Calculated properties

SrB2S4 (space group Cc, no. 9), N atom occupying a S lattice site (NS) (site 2 of 4), 1/24 substitution | HSE06 | substitution energy 1.79 eV
HfSiO4 (space group I41/amd), In substituting for Si, 1 in 8 | r²SCAN | net spin moment of the cell 0.986 μB | largest spin moment on one atom 0.099 μB
L21 SnRu2Mn | r²SCAN (remark: not the ground state) | volume 14.9 Å³ per atom
Hf2TiV2S10 (space group P-3m1), Fe substituting for V, 1 in 6 | rVV10 | net spin moment of the cell 7.191 μB | largest spin moment on one atom 2.163 μB
SnYMg14 (space group Amm2, no. 38), neutral Mg vacancy (VMg) (site 4 of 7), cell size N_atoms = 32 | HSE06 | density of states within about 0.4 eV of the Fermi level 0.385 states/eV per atom
MnBr2 (manganese(II) bromide) (space group P6_3mc, no. 186), atomically thin sheet, 2 layers thick | HSE06 | largest spin moment on one atom 4.552 μB
ScZn2 (space group P63/mmc), Cd substituting for Zn (6-fold site), 1 in 24 | PBEsol | density of states within about 0.4 eV of the Fermi level 0.858 states/eV per atom
Rh3Ni (space group I4/mmm), (100) surface, 7.4 Å film | r²SCAN | density of states within about 0.2 eV of the Fermi level 1.335 states/eV per atom | spin polarisation near the Fermi level -26.11 % | largest spin moment on one atom 1.032 μB